Simulation summary

[DFT-r2SCAN] MnVO₄ (No. 74) (remark: without scattering by spins): lattice thermal conductivity along a at 300 K by the Boltzmann equation in r2SCAN = 18.53 W/(m K), lattice thermal conductivity along b at 300 K by the Boltzmann equation in r2SCAN = 15.15 W/(m K), lattice thermal conductivity along c at 300 K by the Boltzmann equation in r2SCAN = 4.99 W/(m K), mean lattice thermal conductivity with one isotope of each element at 300 K by the Boltzmann equation in r2SCAN = 12.90 W/(m K), lattice thermal conductivity in its best direction at 300 K by the Boltzmann equation in r2SCAN = 18.53 W/(m K)
[Ziman's formula (on r2SCAN's electron-phonon coupling, with PBEsol's spin-orbit correction)] LaTa₂Ir₂ (No. 139): rise of the phonon-limited resistivity with temperature at 300 K in r2SCAN, with any correction for spin-orbit coupling = 0.350 % per K
[r2SCAN, from the optical spectrum] TaW₅ (No. 65): plasma energy of the free electrons = 6.48 eV
[DFT-HSE06] Mg₂GaPN₄ (No. 7): calculated band gap = 4.83 eV
[DFT-HSE06] Li₃NiFe₄O₈ (No. 115), temperature: 300: share of the heat-carrying phonons' scattering that is by four-phonon collisions at 300 K by the Boltzmann equation in HSE06 = 9.4 %, free path beyond which half of the heat is carried at 300 K by the Boltzmann equation in HSE06 = 42.5 nm
[DFT-r2SCAN] Mg₃NiO₄ (No. 221): bulk modulus = 179 GPa
[r2SCAN+U+rVV10, at 300 K with vibrations] Rb2Mn3Br8 (R-3m): volume at 300 K with vibrations by r2SCAN+U = 33.48 Å³ per atom
[r2SCAN+rVV10] tetragonal BiOBr: lattice thermal conductivity along a at 300 K by the Boltzmann equation in r2SCAN = 4.88 W/(m K), lattice thermal conductivity along b at 300 K by the Boltzmann equation in r2SCAN = 4.88 W/(m K), lattice thermal conductivity along c at 300 K by the Boltzmann equation in r2SCAN = 0.96 W/(m K), free path beyond which half of the heat is carried at 300 K by the Boltzmann equation in r2SCAN = 19.9 nm, mean lattice thermal conductivity with one isotope of each element at 300 K by the Boltzmann equation in r2SCAN = 3.59 W/(m K), share of the heat-carrying phonons' scattering that is by four-phonon collisions in r2SCAN with dispersion forces at 300 K = 13 %
[Boltzmann equation in r2SCAN+U] CoPtAsO₆ (No. 163) (remark: without scattering by electrons or spins; metallic, and in good metals electrons carry most of the heat; the lattice part leaves out scattering by electrons, so may be too high): ratio of the lattice thermal conductivity in r2SCAN+U at 300 K in the best direction to that in the worst = 1.97, lattice thermal conductivity in r2SCAN+U at 300 K in the worst direction = 8.48 W/(m K), mean lattice thermal conductivity at 300 K by the Boltzmann equation in r2SCAN+U = 13.96 W/(m K)
[DFT-r2SCAN] V5AlC2 (Immm), (001) surface: surface energy = 2.35 J/m²
[DFT-r2SCAN] Sr₃CaMn₂FeO₁₀ (No. 107): volume = 11.6 Å³ per atom
[DFT-r2SCAN] ZnIrF₆ (No. 148): formation energy = -2.01 eV per atom